DFT results

Within r²SCAN+rVV10, C10H8BrS8 (C2/c) is found to have an average C Bader charge of -0.24 e, an average H Bader charge of 0.10 e, an average S Bader charge of 0.29 e and an average Br Bader charge of -0.74 e.
Within r²SCAN, HfZrNi₄Ga₂ (#187) is found to have an average Hf Bader charge of 1.70 e, an average Zr Bader charge of 1.66 e, an average Ni Bader charge of -0.84 e and an average Ga Bader charge of 0.00 e.
Within r²SCAN+rVV10, La₅Sb₂NSe (#123) is found to have an average La Bader charge of 1.41 e, an average Sb Bader charge of -1.85 e, an average N Bader charge of -1.78 e and an average Se Bader charge of -1.57 e.
Within r²SCAN, Cs₂Cr₄O₁₃ (#14) is found to have an average Cs Bader charge of 0.94 e, an average Cr Bader charge of 2.18 e and an average O Bader charge of -0.81 e.
Within r²SCAN+rVV10, Ba₂SnSe₂S₂ (#11) is found to have an average Ba Bader charge of 1.50 e, an average Sn Bader charge of 1.37 e, an average Se Bader charge of -1.05 e and an average S Bader charge of -1.14 e.
Within r²SCAN, Y₆RhCu₅ (#65) is found to have an average Y Bader charge of 1.53 e, an average Rh Bader charge of -2.07 e and an average Cu Bader charge of -1.42 e.
Within r²SCAN, LaCrOS₂ (#62) is found to have an average La Bader charge of 2.05 e, an average Cr Bader charge of 1.49 e, an average O Bader charge of -1.30 e and an average S Bader charge of -1.12 e.
Within r²SCAN, La₇Sn₃C₂ (#65) is found to have an average La Bader charge of 1.34 e, an average Sn Bader charge of -1.81 e and an average C Bader charge of -1.97 e.
La3CuGeSe7 (P63) was studied in r²SCAN+rVV10, where its average La Bader charge equals 1.85 e, its average Cu Bader charge equals 0.29 e, its average Ge Bader charge equals 1.04 e and its average Se Bader charge equals -0.98 e.
Within r²SCAN, La3Ge (Pnma) is found to have an average La Bader charge of 0.66 e and an average Ge Bader charge of -1.98 e.
Within r²SCAN+rVV10, Hg3ZrSe2Br6 (P-3m1) is found to have an average Hg Bader charge of 0.54 e, an average Zr Bader charge of 2.27 e, an average Se Bader charge of -0.17 e and an average Br Bader charge of -0.59 e.
Within r²SCAN+rVV10, SnF₄ (#68) is found to have an average Sn Bader charge of 2.86 e and an average F Bader charge of -0.71 e.
Tl₂OsBr₄Cl₂ (#12) was studied in r²SCAN+rVV10, where its average Tl Bader charge equals 0.74 e, its average Os Bader charge equals 1.27 e, its average Br Bader charge equals -0.44 e and its average Cl Bader charge equals -0.49 e.
Within r²SCAN+rVV10, Rb₄HgBr₇ (#12) is found to have an average Rb Bader charge of 0.85 e, an average Hg Bader charge of 0.70 e and an average Br Bader charge of -0.59 e.
Within r²SCAN, AuCu3-type PuPd3 (Pm-3m) is found to have an average Pu Bader charge of 1.40 e and an average Pd Bader charge of -0.47 e.
Within r²SCAN, Y3Cu5 (Cmcm) is found to have an average Y Bader charge of 1.59 e and an average Cu Bader charge of -0.95 e.